Compound & Symmetry & Functional & Result & expt. \\
\hline
rock-salt tin selenide & Fm$\bar{3}$m, #225 & vdW-DF-cx & density 6.15 g/cm³; states at Fermi level 0.021 per eV per atom & SnSe (Pnma): density 6.18 g/cm³ (theoretical (fully dense) density) \\
wurtzite MnO & P63mc & r2SCAN+U & calculated least direct gap 1.12 eV & - \\
SrCu$_{2}$In & R$\bar{3}$m, #166 & r2SCAN & formation energy -0.21 eV/atom & - \\
KScH$_{2}$O & P4/mmm, #123 & r2SCAN, of the electrons alone, at long wavelengths & refractive index 1.967; birefringence 0.202 & - \\
Ca2ScSi2 & P4/mbm & r2SCAN & volume 23.9 Å³/atom & - \\
MgCuAl$_{2}$ & Cmcm, #63 & r2SCAN & width of the hyperbolic range of photon energy 0.00 eV; chroma C* 6; lightness L* 84; redness a* 2; yellowness b* -5; least plasma energy over polarisations 5.55 eV & - \\
Rb$_{4}$BeP$_{2}$ & R$\bar{3}$m, #166 & r2SCAN+rVV10 & net magnetic moment 0.00 μB/atom & - \\
Sc$_{2}$AsSe & P6$_{3}$/mmc, #194 & r2SCAN & phonon-limited resistivity at 300 K along the best direction in r2SCAN 20.15 μΩ cm; ratio of the highest to the lowest resistivity by direction in r2SCAN 3.8; phonon-limited resistivity at 77 K by Ziman's formula in r2SCAN 3.00 μΩ cm; rise of the phonon-limited resistivity with temperature at 300 K in r2SCAN 0.38 % per K; Drude lifetime of the electrons at 300 K in r2SCAN 14.0 fs; plasma energy in r2SCAN 3.61 eV & - \\
BiCl2 & Ccce & r2SCAN+D4 & density 5.32 g/cm³; energy above competing phases 63 meV/atom & - \\
K2Zn2AlAs3 & Pm & r2SCAN & volume 24.7 Å³/atom & - \\
NaLi$_{2}$CoF$_{6}$ & P1, #1 & r2SCAN+U & calculated band gap 2.59 eV & - \\
ordered SrMg$_{1.5}$Cd$_{0.5}$ & R$\bar{3}$m, #166 & r2SCAN & net magnetic moment 0.00 μB/atom & - \\
LuAsO4 & I41/amd & HSE06 & calculated least direct gap 6.02 eV & - \\
LaCoSn2 & Cmcm & r2SCAN & density 7.56 g/cm³; energy above competing phases 25 meV/atom; cohesive energy 4.29 eV/atom; states at Fermi level 0.22 per eV per atom & - \\
ZrBr2Cl2 & P2/c & HSE06+D3 & net magnetic moment 0.00 μB/atom & - \\
AgCNO & Cmcm, #63 & r2SCAN+rVV10 & net magnetic moment 0.00 μB/atom & - \\